Task: estimate the HSE06 hybrid DFT result for SnC (P3m1) (+1.6% biaxial strain in the (0001) plane).
Answer: theoretical band-gap energy 1.43 eV

Q: What does GW (G0W0 from r²SCAN) give for rhombohedral ordered CdS0.2Se0.6Te0.2 (R3m)?
A: The theoretical band-gap energy is 0.88 eV.

Task: estimate the LDA (VWN) result for trigonal Zr3S2Se4 (P-3m1).
Answer: theoretical band-gap energy 0.21 eV

Q: What does DD-RSH-CAM give for trigonal Ca3SrNb2O9 (P-3m1)?
A: The theoretical band-gap energy is 5.95 eV.

Task: estimate the GGA-PBEsol result for monoclinic Co2SbAsS2 (P21) ([001] axis strained uniaxially by +2%).
Answer: theoretical band-gap energy 0.42 eV

Q: What does SOGGA give for Na2LaBiS4 (P2/m)?
A: The theoretical band-gap energy is 1.81 eV.

Task: estimate the HSE06 hybrid DFT result for orthorhombic Nb2Pd3 (Immm).
Answer: theoretical band-gap energy 0.00 eV

Task: estimate the GGA-PBEsol result for trigonal SrPbCu2As2 (P-3m1) (cell parameters taken from SrBaCu2As2).
Answer: theoretical band-gap energy 0.00 eV

Task: estimate the HSE06 hybrid DFT result for rhombohedral VFeF6 (R-3) ((0001) plane strained biaxially by +2%) (remark: doubtful: the cell's symmetry or starting geometry may have kept it from a lower structure).
Answer: theoretical band-gap energy 2.26 eV

Q: What does HSE12s give for trigonal V2CuCS2 (P3m1)?
A: The theoretical band-gap energy is 0.00 eV.

Q: What does DFT-LDA give for tetragonal ordered Sc0.5Al0.5N (I41/amd) ((001) plane strained biaxially by -0.75%)?
A: The theoretical band-gap energy is 0.77 eV.

Task: estimate the N12 result for high-pressure δ-divanadium pentoxide.
Answer: theoretical band-gap energy 1.27 eV
When V2O5 (Pmmn) is measured, the band gap is 2.17 eV.

Task: estimate the HSE06 hybrid DFT result for triclinic ordered HgAs1.25P0.75 (P1).
Answer: theoretical band-gap energy 1.25 eV

Task: estimate the HSE06 hybrid DFT result for tetragonal Al3BN2P2 (P-4m2).
Answer: theoretical band-gap energy 1.06 eV

Q: What does HISS give for Hg5S4Te (I-4m2) (on the lattice of Cd5S4Te)?
A: The theoretical band-gap energy is 0.33 eV.

Q: What does optB88-vdW give for ZrAuAg2 (Pmm2)?
A: The theoretical band-gap energy is 0.00 eV.